Computed values

According to HSE06 on r2SCAN+rVV10 geometries, monolayer AlGaSeTe₂ in the α-In₂Se₃ structure (bottom to top: Te-Al-Se-Ga-Te) (relaxed from a polar start, fourfold metal below and sixfold above) (remark: not checked against measurements; the polar form is unstable; another form is lower than the polar one) has an out-of-plane 2D polarization (positive upward) of -8.36 pC/m and an electrostatic potential difference (top vacuum minus bottom vacuum) of -0.944 V.